Simulation summary

According to LAK, AgAuInAlS2Se2 in C2 (remark: doubtful: it includes the strain energy of another functional's geometry) has a mixing enthalpy with respect to C2 Au₂InAlS₂Se₂ and C2 Ag₂InAlS₂Se₂ of 28.11 meV per atom.